Computed values

At the rev-vdW-DF2 level, Ir(MeCp) adsorbed on Ir(211) shows a net Bader charge on the adsorbate of 0.32 e, a work function change on adsorption (one adsorbate per 1.09 nm²) of -1.18 eV and a highest harmonic wavenumber of the adsorbate of 3152 cm-1. According to r2SCAN+rVV10, HfCl<sub>4</sub> on an otherwise clean Ni(100) surface (adsorbed without dissociation, 1.04/nm²) has a net Bader charge on the adsorbate of -0.42 e, a work function change on adsorption of -0.17 eV and a magnitude of the adsorbate's Hirshfeld spin moment of 0.03 μB. At the rev-vdW-DF2 level, CuOCp adsorbed on Cu(111) shows a net Bader charge on the adsorbate of -0.84 e, a work function change on adsorption (one adsorbate per 0.9 nm²) of -0.70 eV and a highest harmonic wavenumber of the adsorbate of 3127 cm-1. According to rev-vdW-DF2, atomic N adsorbed on Ni/Si-terminated NiSi(010) (axes b < a < c) has a net Bader charge on the adsorbate of -1.89 e, a work function change on adsorption (one adsorbate per 1.16 nm²) of -0.01 eV and a highest harmonic wavenumber of the adsorbate of 729 cm-1. At the r2SCAN+rVV10 level, ZnMe2 adsorbed on bare amorphous InGaZnO4 (adsorbed without dissociation, 0.86/nm²) (remark: one small patch, and a learned potential made the glass; at best metastable, as a reacted form is lower in r2SCAN+rVV10) shows a net Bader charge on the adsorbate of 0.17 e and a vacuum level shift on adsorption of -0.54 eV. According to rev-vdW-DF2, Al(CH<sub>3</sub>)<sub>3</sub>I/Mo(321) (remark: some starts fell apart, so it may be short-lived) has a net Bader charge on the adsorbate of -0.57 e, a work function change on adsorption (one adsorbate per 1.11 nm²) of -0.24 eV and a highest harmonic wavenumber of the adsorbate of 3013 cm-1. According to r2SCAN+rVV10, Mo(C<sub>6</sub>H<sub>6</sub>)<sub>2</sub>/H(1 ML, fcc)/Ru(0001) (adsorbed without dissociation, 0.99/nm²) has a net Bader charge on the adsorbate of 0.42 e, a work function change on adsorption of -2.18 eV and a magnitude of the adsorbate's Hirshfeld spin moment of 0.46 μB. At the r2SCAN+rVV10 level, SiH<sub>4</sub> adsorbed at the a-HfO<sub>2</sub> surface with an F density of 6.7 per nm² (adsorbed without dissociation, 0.84/nm²) (remark: one small patch, and a learned potential made the glass; the surface is metastable, as it has a lower form) shows a net Bader charge on the adsorbate of 0.03 e and a vacuum level shift on adsorption of -0.24 eV. According to r2SCAN+rVV10, phenol adsorbed on hydroxylated monoclinic ZrO2(-111), with 4.5 bridging OH per nm² (adsorbed without dissociation, 0.75/nm²) (remark: at best metastable, as a reacted form is lower in r2SCAN+rVV10; a bond of the surface opens) has a net Bader charge on the adsorbate of -0.02 e and a vacuum level shift on adsorption of -0.06 eV. According to rev-vdW-DF2, TiCp adsorbed on Si-terminated C49-TiSi2(021) (axes a < c < b) has a net Bader charge on the adsorbate of 0.80 e, a work function change on adsorption (one adsorbate per 1.36 nm²) of -0.40 eV and a highest harmonic wavenumber of the adsorbate of 3155 cm-1. According to r2SCAN+rVV10, SiH2(NEt2)2 adsorbed on bare Ge(100), with buckled dimers (p(2×2)) (adsorbed without dissociation, 0.39/nm²) has a net Bader charge on the adsorbate of 0.09 e and a vacuum level shift on adsorption of -0.73 eV. According to rev-vdW-DF2, Co(PF3) adsorbed on Si-terminated CoSi2(111) has a net Bader charge on the adsorbate of -0.30 e, a work function change on adsorption (one adsorbate per 1.12 nm²) of 0.24 eV and a highest harmonic wavenumber of the adsorbate of 822 cm-1. At the rev-vdW-DF2 level, a self-adatom on Rh(111) precovered with 23.8 B atoms nm⁻² (1.01 nm² surface supercell) (remark: the surface itself rearranges; the layer rearranges into a lower form than its reference; an adsorbed state may be short-lived; the layer has a lower arrangement that the search missed) shows a net Bader charge on the adsorbate of -0.29 e, a work function change on adsorption of -0.35 eV and a highest harmonic wavenumber of the adsorbate of 219 cm-1. According to r2SCAN+rVV10, 3-hexyne adsorbed on β-Si3N4(0001) with 6.0 NH2 and 6.0 NH per nm² (adsorbed without dissociation, 0.67/nm²) has a net Bader charge on the adsorbate of -0.01 e and a vacuum level shift on adsorption of 0.03 eV. According to rev-vdW-DF2, Mo(CH3NCH2)(N(CH3)2)3 adsorbed on Si-terminated Mo3Si(110) has a net Bader charge on the adsorbate of -1.80 e, a work function change on adsorption (one adsorbate per 2.03 nm²) of -0.95 eV and a highest harmonic wavenumber of the adsorbate of 3058 cm-1. At the r2SCAN+rVV10 level, SiHMe3 adsorbed on W(110), with half a layer of O in threefold hollows (2×1) (adsorbed without dissociation, 0.88/nm²) shows a net Bader charge on the adsorbate of 0.11 e and a work function change on adsorption of -0.92 eV.